At the MACE-MPA-0 (machine-learned potential) level, Al7Ge2Si7 (P3m1, #156) (remark: without LO-TO splitting) shows a top zone-centre optical mode of 415 1/cm.